Within PBEsol, orthorhombic Zn2Cd3S2Te3 (space group Imm2, #44) is found to have a shear modulus (Hill average) of 19.13 GPa, a Young's modulus (Hill average) of 51.07 GPa, a highest zone-centre vibration of the computed cell of 292.2 cm⁻¹, an energy of mixing from Cd5S2Te3 and Zn5S2Te3 in the Imm2 structure of -2.610 meV/atom, a Poisson's ratio (Hill average) of 0.335 and a longitudinal speed of sound in a polycrystal of 3.738 km/s.